Relaxed structures from a DFT study of these cases:
- N on Si's site with added H near the interface of Si3N4 on Si(001)
- N on Si's site near the interface of Si3N4 on Si(001)

They can include metastable forms and reference structures, such as a clean host or a free molecule. Learned potentials proposed many of the starting structures, and made any amorphous part.

A periodic cell (H18N73Si162, net moment 1 μB), relaxed in HSE06:
253
Lattice="11.5491 0 0 0 11.5491 0 0.5542 0.4135 28.1478" pbc="T T T"
N 6.848 3.536 0.028
Si 6.547 8.951 0.031
N 11.388 5.032 0.125
N 6.528 10.636 0.121
H 0.046 6.011 0.272
N 4.026 3.966 0.454
N 4.136 0.24 0.571
Si 9.691 0.443 0.818
Si 9.714 8.468 0.944
Si 9.904 4.548 0.989
Si 2.476 3.477 1.144
Si 5.625 3.798 1.208
Si 2.532 11.524 1.234
Si 2.827 7.703 1.355
Si 5.621 11.405 1.41
Si 5.221 7.815 1.558
Si 9.959 2.345 2.228
Si 2.129 5.643 2.365
Si 9.767 6.375 2.386
Si 5.888 5.785 2.524
Si 9.635 10.168 2.499
Si 5.984 1.9 2.57
Si 2.176 9.62 2.587
Si 2.27 1.8 2.7
Si 5.716 9.658 2.935
Si 8.032 2.107 3.729
Si 0.184 6.007 3.715
Si 0.203 2.098 3.792
Si 7.88 5.999 3.791
Si 0.108 9.82 3.784
Si 3.974 5.722 3.906
Si 7.828 9.782 3.97
Si 4.149 1.878 4.06
Si 3.851 9.676 4.243
Si 0.199 4.048 5.118
Si 7.945 4.013 5.128
Si 0.182 0.163 5.2
Si 7.907 0.206 5.236
Si 0.18 7.857 5.173
Si 4.064 3.866 5.312
Si 7.856 7.815 5.278
Si 3.966 7.633 5.351
Si 4.022 11.615 5.506
Si 9.852 3.968 6.522
Si 2.081 3.947 6.575
Si 6.04 3.939 6.571
Si 2.037 7.752 6.649
Si 9.821 7.761 6.589
Si 9.829 11.645 6.608
Si 2.03 0.121 6.702
Si 6.032 0.104 6.703
Si 5.944 7.731 6.659
Si 9.851 2.06 7.925
Si 2.067 2.066 8.003
Si 6.008 2.062 8.003
Si 2.08 5.822 7.996
Si 5.996 5.792 8.017
Si 9.841 5.825 7.968
Si 2.091 9.681 7.993
Si 5.995 9.671 8.002
Si 9.831 9.681 7.967
Si 4.036 2.046 9.316
Si 7.956 2.048 9.325
Si 4.027 5.788 9.344
Si 4.041 9.667 9.33
Si 11.72 2.038 9.371
Si 0.19 5.789 9.38
Si 7.934 5.764 9.369
Si 0.193 9.639 9.371
Si 7.917 9.633 9.362
Si 4.049 11.632 10.617
Si 7.944 11.645 10.609
Si 4.075 7.71 10.692
Si 7.932 7.673 10.718
Si 11.754 11.613 10.65
Si 3.992 3.896 10.783
Si 7.943 3.877 10.826
Si 11.748 3.91 10.809
Si 0.22 7.693 10.751
Si 6.002 11.663 11.916
Si 2.139 11.62 11.988
Si 9.84 11.575 11.991
Si 5.934 3.878 12.116
Si 2.179 7.649 12.093
Si 9.841 7.647 12.106
Si 5.998 7.661 12.07
Si 2.087 3.836 12.245
Si 9.89 3.865 12.235
Si 6.165 9.722 13.178
Si 9.87 9.645 13.316
Si 2.212 9.676 13.264
Si 5.838 1.919 13.427
Si 9.894 1.829 13.478
Si 2.05 1.817 13.577
Si 2.186 5.781 13.614
Si 5.952 5.754 13.551
Si 9.867 5.806 13.62
Si 4.25 9.782 14.414
Si 7.848 1.898 14.581
Si 11.828 9.633 14.552
Si 7.976 9.668 14.678
Si 7.871 5.746 14.931
Si 3.953 1.872 14.968
Si 11.825 5.862 15.008
Si 11.709 1.624 15.058
Si 4.099 5.707 15.077
Si 4.35 7.99 15.812
Si 8.001 11.63 15.986
Si 7.865 3.652 16.097
Si 11.722 3.727 16.125
Si 7.907 7.792 16.127
Si 0.395 8.004 16.197
Si 4.074 11.348 16.156
N 11.582 0.472 16.488
Si 3.975 3.654 16.605
Si 2.602 8.796 17.036
H 9.683 9.793 17.127
N 2.661 10.662 17.06
Si 9.933 0.682 17.252
Si 9.801 3.158 17.321
Si 9.847 8.306 17.307
Si 6.045 8.434 17.43
Si 6.121 11.576 17.425
Si 6.154 3.148 17.658
Si 1.33 11.661 17.718
Si 1.771 3.33 17.787
N 6.157 10.011 18.203
N 2.975 7.67 18.379
N 6.274 1.486 18.473
N 1.531 1.7 18.523
H 11.786 7.465 18.649
H 6.394 6.483 18.673
N 5.796 7.305 18.717
N 9.764 4.051 18.879
N 6.61 4.321 18.927
N 1.3 4.607 18.945
H 6.863 9.951 18.948
Si 4.258 6.937 19.348
Si 1.528 7.64 19.311
N 3.99 5.213 19.398
Si 9.893 11.156 19.436
Si 9.722 8.712 19.64
N 11.035 9.838 19.64
Si 8.187 4.094 19.674
Si 11.292 4.336 19.756
Si 1.067 10.417 19.828
Si 0.691 1.451 20.099
N 8.64 10.099 20.08
Si 6.381 1.725 20.222
Si 5.313 4.359 20.162
Si 2.424 5.105 20.206
N 10.579 0.902 20.275
N 1.909 9.05 20.27
H 9.941 1.673 20.445
N 7.792 2.654 20.624
N 1.754 6.623 20.632
N 5.069 2.762 20.685
N 0.415 3.009 20.653
H 3.927 10.382 20.914
N 9.164 7.791 20.998
N 1.474 11.68 20.963
N 8.351 5.081 21.087
N 4.182 7.31 21.131
H 6.013 8.671 21.163
N 10.927 5.171 21.265
Si 2.622 7.966 21.395
N 5.962 0.636 21.529
N 5.716 5.174 21.634
H 6.492 5.819 21.579
Si 8.264 9.265 21.598
Si 9.536 6.202 21.687
N 2.992 4.559 21.769
N 6.548 9.297 21.762
N 3.937 10.526 21.923
Si 8.263 3.63 21.999
Si 11.202 3.582 22.045
Si 4.864 1.875 22.164
Si 4.241 5.835 22.172
Si 5.652 10.659 22.317
Si 2.611 11.614 22.288
N 3.151 1.709 22.362
N 9.754 2.843 22.384
H 11.498 8.86 22.465
Si 2.47 3.246 22.791
H 10.996 11.641 22.816
N 11.248 8.025 22.979
N 2.343 8.24 22.992
N 0.795 3.146 23.201
N 8.926 9.596 23.213
N 9.253 6.462 23.422
N 7.961 3.854 23.711
N 5.416 2.09 23.825
Si 1.081 7.522 23.834
Si 9.777 8.135 23.803
N 2.08 10.956 23.843
N 10.857 11.575 23.823
N 8.2 1.003 23.877
Si 9.087 2.471 23.908
N 4.189 6.047 23.894
N 6.026 10.888 24.021
N 1.351 5.89 24.069
H 4.375 7.978 24.237
Si 9.194 11.128 24.179
N 3.061 3.621 24.34
Si 2.632 9.347 24.264
Si 6.564 0.941 24.463
H 0.584 5.395 24.515
Si 8.363 5.367 24.484
Si 2.805 5.29 24.737
N 4.255 8.897 24.654
Si 11.982 2.829 24.826
Si 0.758 11.616 24.791
N 7.015 6.336 24.892
Si 5.454 5.705 25.004
N 10.276 2.587 25.055
Si 4.423 2.854 25.056
N 1.367 8.518 25.236
Si 5.52 9.817 25.282
N 1.26 1.559 25.542
N 10.075 8.451 25.52
N 5.193 4.201 25.77
N 11.934 4.166 25.892
N 8.771 10.868 25.851
N 9.092 4.93 26.015
N 6.555 1.052 26.208
Si 10.299 3.783 26.245
Si 11.64 9.087 26.217
N 11.854 10.768 26.15
N 3.898 1.778 26.307
N 6.96 8.866 26.283
Si 8.796 9.256 26.341
Si 6.745 7.103 26.448
N 2.789 5.391 26.486
N 4.723 10.618 26.523
N 5.16 6.569 26.561
Si 2.282 1.756 26.946
Si 7.974 0.405 27.043
Si 5.01 0.674 26.997
H 4.006 10.083 26.99
Si 4.417 5.107 27.065
Si 1.403 4.615 27.164
H 10.245 3.266 27.616
Si 8.557 5.101 27.684
N 7.755 6.598 27.701
Si 11.978 11.09 27.83
N 9.017 1.32 27.925
N 2.046 3.219 27.938
N 8.833 9.008 28.048
N 11.592 9.258 27.993
N 2.013 11.912 27.996
H 7.752 2.987 28.124
H 8.359 7.326 28.071
H 2.994 8.288 28.074

A periodic cell (H18N73Si162, charge +1), relaxed in HSE06:
253
Lattice="11.5491 0 0 0 11.5491 0 0.5542 0.4135 28.1478" pbc="T T T"
N 6.846 3.533 0.035
Si 6.544 8.948 0.032
N 11.39 5.027 0.118
N 6.527 10.634 0.122
H 0.048 6.007 0.258
N 4.025 3.969 0.455
N 4.138 0.238 0.573
Si 9.69 0.445 0.817
Si 9.71 8.466 0.946
Si 9.907 4.548 0.987
Si 2.475 3.481 1.144
Si 5.623 3.805 1.212
Si 2.534 11.529 1.24
Si 2.825 7.715 1.363
Si 5.623 11.41 1.413
Si 5.218 7.824 1.566
Si 9.955 2.354 2.233
Si 2.128 5.654 2.369
Si 9.766 6.379 2.385
Si 5.886 5.795 2.529
Si 9.632 10.176 2.497
Si 5.98 1.912 2.579
Si 2.175 9.634 2.596
Si 2.271 1.813 2.708
Si 5.716 9.67 2.941
Si 8.026 2.136 3.744
Si 0.183 6.028 3.716
Si 0.202 2.122 3.798
Si 7.878 6.022 3.795
Si 0.105 9.844 3.786
Si 3.973 5.746 3.912
Si 7.827 9.807 3.976
Si 4.148 1.909 4.075
Si 3.851 9.702 4.249
Si 7.937 4.05 5.149
Si 0.196 4.077 5.125
Si 0.179 0.188 5.203
Si 7.903 0.233 5.243
Si 0.176 7.883 5.172
Si 4.065 3.903 5.333
Si 7.855 7.842 5.282
Si 3.965 7.66 5.355
Si 4.021 0.093 5.514
Si 9.851 4.011 6.535
Si 9.827 0.13 6.613
Si 2.076 3.989 6.588
Si 6.035 4.001 6.611
Si 2.033 7.789 6.649
Si 9.821 7.798 6.592
Si 6.029 0.141 6.714
Si 2.026 0.154 6.706
Si 5.942 7.772 6.663
Si 9.848 2.098 7.927
Si 2.062 2.103 8.004
Si 6.003 2.104 8.014
Si 2.074 5.872 8.01
Si 9.841 5.875 7.984
Si 2.087 9.715 7.997
Si 5.992 9.705 8.01
Si 9.83 9.717 7.971
Si 5.989 5.872 8.068
Si 4.027 2.092 9.321
Si 7.956 2.095 9.327
Si 4.036 9.706 9.336
Si 11.717 2.083 9.371
Si 7.951 5.848 9.407
Si 0.189 5.855 9.402
Si 3.998 5.876 9.389
Si 0.191 9.683 9.377
Si 7.916 9.675 9.367
Si 4.045 11.669 10.612
Si 7.937 11.685 10.603
Si 11.752 11.659 10.649
Si 7.937 3.932 10.818
Si 3.995 3.953 10.776
Si 11.75 3.962 10.801
Si 0.218 7.762 10.788
Si 4.029 7.801 10.77
Si 7.962 7.759 10.782
Si 5.996 11.694 11.905
Si 9.833 11.626 11.98
Si 2.138 11.674 11.982
Si 5.933 3.911 12.111
Si 5.992 7.689 12.086
Si 2.094 3.926 12.225
Si 9.884 3.95 12.212
Si 2.117 7.798 12.213
Si 9.886 7.776 12.201
Si 6.139 9.751 13.165
Si 5.831 1.945 13.412
Si 9.86 1.903 13.415
Si 2.107 9.861 13.442
Si 2.094 1.898 13.517
Si 9.905 9.803 13.451
Si 2.192 5.849 13.625
Si 5.956 5.768 13.559
Si 9.863 5.867 13.626
Si 4.239 9.811 14.421
Si 7.84 1.903 14.56
Si 7.93 9.665 14.675
Si 11.718 1.692 14.903
Si 7.876 5.737 14.943
Si 11.754 10.088 14.945
Si 3.959 1.884 14.964
Si 11.823 5.929 14.989
Si 4.105 5.716 15.084
Si 4.371 7.994 15.796
Si 7.952 11.619 15.952
Si 7.881 3.621 16.099
Si 11.734 3.743 16.108
Si 7.903 7.784 16.123
Si 0.394 8.098 16.245
Si 4.108 11.356 16.158
N 11.627 11.694 16.158
Si 3.99 3.645 16.608
Si 9.935 0.55 17.145
Si 2.641 8.755 17.055
N 2.717 10.626 17.067
H 9.624 9.757 17.174
Si 9.844 3.087 17.286
Si 9.83 8.268 17.331
Si 6.051 8.427 17.437
Si 6.124 11.572 17.442
Si 6.168 3.126 17.664
Si 1.773 3.295 17.748
Si 1.363 11.552 17.688
N 6.165 10.003 18.206
N 1.408 1.623 18.403
N 2.989 7.623 18.376
N 6.284 1.469 18.479
H 11.799 7.388 18.63
H 6.42 6.479 18.676
N 5.805 7.287 18.711
N 9.785 3.959 18.854
N 6.63 4.292 18.925
N 1.318 4.542 18.936
H 6.863 9.941 18.959
Si 4.275 6.898 19.349
Si 1.536 7.582 19.301
N 4.01 5.175 19.387
Si 9.891 11.09 19.402
Si 9.712 8.66 19.65
N 11.032 9.783 19.626
Si 8.206 4.041 19.665
Si 11.303 4.278 19.745
Si 1.063 10.35 19.823
Si 0.643 1.397 20.053
N 8.634 10.053 20.06
N 10.538 0.858 20.217
Si 6.386 1.695 20.232
Si 5.332 4.33 20.163
Si 2.446 5.056 20.198
N 1.91 8.995 20.257
H 9.9 1.597 20.499
N 7.802 2.614 20.622
N 0.419 2.946 20.635
N 1.765 6.569 20.62
N 5.077 2.735 20.684
H 3.938 10.36 20.893
N 1.473 11.648 20.908
N 9.158 7.75 21.002
N 8.374 5.038 21.069
N 4.189 7.273 21.125
N 10.939 5.12 21.245
H 6.004 8.636 21.17
Si 2.626 7.918 21.393
N 5.96 0.606 21.527
N 5.733 5.149 21.63
H 6.505 5.799 21.578
Si 8.258 9.232 21.602
Si 9.55 6.162 21.687
N 3.009 4.519 21.76
N 6.543 9.271 21.755
N 3.931 10.497 21.902
Si 11.211 3.531 22.033
Si 8.274 3.595 21.995
Si 4.863 1.847 22.165
Si 4.253 5.799 22.172
N 3.148 1.677 22.344
Si 5.645 10.63 22.318
Si 2.605 11.585 22.265
N 9.761 2.796 22.374
H 11.499 8.843 22.479
Si 2.477 3.214 22.789
H 10.995 11.599 22.814
N 11.246 7.994 22.97
N 2.34 8.212 22.983
N 0.801 3.115 23.192
N 8.928 9.57 23.205
N 9.263 6.428 23.418
N 7.975 3.828 23.702
N 5.415 2.069 23.82
Si 1.079 7.494 23.83
Si 9.778 8.107 23.804
N 2.068 10.932 23.816
N 10.855 11.551 23.82
N 8.198 0.978 23.871
Si 9.094 2.44 23.907
N 4.195 6.023 23.887
N 6.02 10.866 24.018
N 1.355 5.862 24.055
H 4.372 7.959 24.241
Si 9.192 11.105 24.179
N 3.065 3.597 24.334
Si 2.626 9.326 24.253
Si 6.563 0.919 24.46
Si 8.367 5.34 24.485
H 0.59 5.367 24.506
N 4.249 8.883 24.646
Si 2.808 5.268 24.731
Si 11.987 2.811 24.822
Si 0.76 11.599 24.786
N 7.022 6.317 24.886
Si 5.461 5.687 25.001
N 10.281 2.566 25.052
Si 4.427 2.836 25.057
N 1.361 8.499 25.226
Si 5.515 9.799 25.285
N 1.267 1.542 25.536
N 10.073 8.436 25.517
N 5.196 4.185 25.767
N 11.937 4.15 25.885
N 8.772 10.854 25.85
N 9.092 4.905 26.015
N 11.868 10.753 26.147
N 6.555 1.035 26.202
Si 10.303 3.762 26.245
Si 11.641 9.073 26.217
N 3.901 1.764 26.306
N 6.957 8.854 26.281
Si 8.794 9.242 26.342
Si 6.748 7.09 26.443
N 2.791 5.378 26.476
N 4.72 10.603 26.526
N 5.163 6.556 26.551
Si 2.285 1.746 26.946
Si 7.976 0.397 27.042
Si 5.012 0.66 26.999
H 3.999 10.072 26.991
Si 4.418 5.097 27.06
Si 1.404 4.605 27.159
H 10.259 3.255 27.619
Si 8.559 5.091 27.685
N 7.759 6.589 27.695
Si 11.98 11.083 27.829
N 9.018 1.317 27.918
N 2.049 3.213 27.936
N 8.829 9.002 28.048
N 11.588 9.251 27.992
N 2.014 11.908 28.001
H 7.745 2.982 28.132
H 8.356 7.318 28.07
H 2.992 8.302 28.082

A periodic cell (H19N73Si162, charge -2), relaxed in r2SCAN:
254
Lattice="11.5491 0 0 0 11.5491 0 0.5542 0.4135 28.1478" pbc="T T T"
N 6.868 3.533 0.027
Si 6.566 8.948 0.03
N 11.406 5.026 0.102
N 6.564 10.636 0.121
H 0.119 5.988 0.285
N 4.042 3.924 0.471
N 4.162 0.223 0.574
Si 9.72 0.458 0.791
Si 9.921 4.565 0.979
Si 9.72 8.472 0.964
Si 2.484 3.451 1.147
Si 5.647 3.795 1.213
Si 2.554 11.514 1.234
Si 2.824 7.719 1.323
Si 5.653 11.411 1.408
Si 5.22 7.833 1.54
Si 9.972 2.368 2.213
Si 2.134 5.659 2.343
Si 9.776 6.395 2.376
Si 5.892 5.807 2.505
Si 9.639 10.206 2.478
Si 6 1.913 2.574
Si 2.172 9.632 2.571
Si 2.273 1.797 2.706
Si 5.723 9.676 2.925
Si 8.044 2.157 3.721
Si 0.193 6.054 3.7
Si 0.207 2.144 3.786
Si 7.88 6.049 3.769
Si 0.109 9.881 3.762
Si 3.974 5.77 3.887
Si 7.833 9.847 3.946
Si 4.154 1.926 4.054
Si 3.848 9.732 4.216
Si 0.194 4.104 5.108
Si 7.94 4.074 5.111
Si 0.18 7.926 5.139
Si 0.175 0.219 5.193
Si 7.903 0.266 5.223
Si 7.863 7.887 5.235
Si 4.057 3.924 5.301
Si 3.958 7.7 5.316
Si 4.014 0.118 5.492
Si 9.839 4.051 6.511
Si 9.821 7.86 6.545
Si 9.819 0.173 6.597
Si 2.074 4.027 6.565
Si 6.034 4.027 6.557
Si 2.033 7.846 6.615
Si 5.942 7.841 6.592
Si 2.023 0.198 6.69
Si 6.022 0.181 6.681
Si 9.825 2.143 7.914
Si 5.989 5.934 7.945
Si 9.828 5.946 7.919
Si 2.051 2.148 7.991
Si 5.99 2.14 7.977
Si 2.068 5.93 7.96
Si 2.08 9.764 7.981
Si 5.984 9.754 7.974
Si 9.82 9.764 7.95
Si 4.025 2.146 9.297
Si 7.923 2.14 9.313
Si 11.716 5.928 9.328
Si 4.036 5.953 9.273
Si 7.91 5.954 9.296
Si 7.898 9.736 9.338
Si 4.035 9.771 9.311
Si 11.696 2.141 9.352
Si 11.727 9.742 9.357
Si 4.031 0.18 10.607
Si 7.907 0.175 10.609
Si 11.732 0.169 10.639
Si 4.026 4.071 10.669
Si 7.897 4.071 10.687
Si 11.723 4.059 10.732
Si 4.043 7.834 10.693
Si 7.9 7.816 10.735
Si 11.736 7.808 10.743
Si 5.969 0.212 11.934
Si 2.12 0.196 11.973
Si 5.949 4.08 12.027
Si 9.812 11.667 11.979
Si 2.13 4.077 12.064
Si 9.795 4.074 12.073
Si 2.138 7.807 12.097
Si 5.953 7.813 12.096
Si 9.813 7.802 12.124
Si 2.169 2.126 13.334
Si 5.919 2.131 13.306
Si 9.803 2.07 13.257
Si 2.107 9.81 13.31
Si 6.02 9.846 13.28
Si 9.84 9.774 13.4
Si 2.15 5.913 13.584
Si 5.901 5.896 13.559
Si 9.803 5.913 13.579
Si 7.874 1.996 14.543
Si 11.735 2.052 14.547
Si 4.083 9.951 14.546
Si 7.89 9.751 14.706
Si 11.777 9.763 14.739
Si 4.057 2.177 14.754
Si 7.825 5.836 14.935
Si 11.757 5.92 14.958
Si 4.037 5.891 15.103
Si 0.517 11.769 15.938
Si 3.77 0.241 16.004
Si 4.113 8.165 15.968
Si 7.88 11.723 15.984
Si 7.88 3.715 16.092
Si 11.711 3.806 16.07
Si 0.337 7.934 16.237
Si 7.79 7.866 16.168
N 2.135 0.531 16.267
Si 3.979 3.781 16.549
H 9.689 9.785 17.095
Si 9.884 0.645 17.255
Si 9.822 3.124 17.288
Si 9.786 8.295 17.296
Si 2.386 8.642 17.439
Si 5.891 11.681 17.369
Si 5.891 8.501 17.46
Si 6.149 3.197 17.634
Si 1.773 3.374 17.74
H 1.899 1.08 18.021
N 6.042 10.112 18.163
N 2.147 10.064 18.267
N 6.227 1.529 18.457
N 1.551 1.85 18.612
N 2.77 7.341 18.569
N 5.653 7.347 18.748
H 6.382 6.64 18.803
H 6.815 10.105 18.839
N 9.805 3.99 18.883
N 6.639 4.311 18.946
N 1.299 4.595 18.954
H 11.584 7.218 18.961
Si 4.175 6.799 19.414
Si 9.974 11.173 19.421
N 4.011 5.066 19.468
N 11.152 9.9 19.497
Si 1.369 7.353 19.579
Si 9.857 8.733 19.604
Si 8.222 4.053 19.662
Si 1.321 10.127 19.709
Si 11.324 4.271 19.776
Si 0.773 1.401 20.102
N 8.755 10.09 20.106
Si 6.401 1.672 20.208
Si 5.365 4.279 20.195
N 10.666 0.874 20.319
Si 2.446 4.898 20.28
H 10.032 1.653 20.461
N 7.811 2.612 20.623
N 1.621 8.74 20.626
N 5.096 2.689 20.713
N 0.489 2.969 20.71
N 1.616 11.541 20.781
N 1.744 6.335 20.865
H 3.985 10.193 20.887
N 9.301 7.776 20.985
H 6.139 8.67 21.023
N 8.374 5.052 21.075
N 4.17 7.153 21.204
N 10.929 5.102 21.288
N 5.99 0.555 21.516
H 6.5 5.782 21.603
Si 2.592 7.723 21.55
Si 8.357 9.232 21.571
N 5.783 5.071 21.684
Si 9.57 6.163 21.667
N 6.629 9.218 21.731
N 3.078 4.366 21.835
N 3.988 10.379 21.893
Si 8.273 3.6 21.992
Si 11.232 3.532 22.072
Si 4.873 1.784 22.158
Si 4.281 5.686 22.213
Si 2.64 11.461 22.199
Si 5.698 10.564 22.281
N 3.163 1.564 22.391
N 9.768 2.812 22.399
H 11.615 8.652 22.359
Si 2.491 3.098 22.844
H 11.027 11.576 22.793
N 11.325 7.989 23.072
N 0.805 3.055 23.244
N 2.442 8.051 23.151
N 8.965 9.554 23.222
N 9.266 6.436 23.409
N 7.969 3.821 23.718
N 5.438 2.029 23.821
Si 9.821 8.1 23.806
N 2.098 10.829 23.807
N 10.893 11.539 23.805
N 8.219 0.95 23.859
Si 9.089 2.43 23.907
N 4.218 5.931 23.927
Si 1.113 7.429 23.944
N 6.054 10.817 24.001
N 1.349 5.785 24.12
H 4.442 7.923 24.249
Si 9.232 11.087 24.163
Si 2.675 9.244 24.322
Si 6.585 0.877 24.435
N 3.073 3.518 24.39
H 0.583 5.27 24.538
Si 8.384 5.341 24.469
Si 2.822 5.193 24.749
N 4.308 8.815 24.718
Si 0.802 11.531 24.762
Si 11.968 2.734 24.853
N 7.033 6.304 24.895
Si 5.491 5.63 25.023
N 10.258 2.511 25.086
Si 4.464 2.79 25.067
N 1.415 8.426 25.347
Si 5.562 9.771 25.284
N 1.286 1.478 25.542
N 10.1 8.394 25.545
N 5.241 4.128 25.801
N 8.813 10.837 25.848
N 11.937 4.069 25.927
N 9.114 4.905 26.008
N 11.884 10.712 26.141
N 6.58 1.005 26.187
N 3.926 1.724 26.318
Si 10.291 3.729 26.252
N 6.987 8.838 26.286
Si 11.665 9.033 26.255
Si 8.826 9.224 26.343
Si 6.763 7.074 26.448
N 2.814 5.326 26.497
N 4.762 10.575 26.531
N 5.191 6.51 26.585
Si 2.306 1.71 26.936
Si 5.042 0.632 26.998
H 4.034 10.039 26.984
Si 8.007 11.935 27.022
Si 4.442 5.051 27.075
Si 1.417 4.567 27.168
H 10.219 3.27 27.638
Si 8.586 5.093 27.677
N 7.785 6.587 27.698
Si 12.001 11.072 27.816
N 9.036 1.323 27.9
N 2.058 3.171 27.947
H 2.993 8.314 28.042
N 11.608 9.246 28.027
N 2.042 11.874 27.994
H 7.761 2.979 28.115
H 8.388 7.318 28.067
N 8.85 9.001 28.057
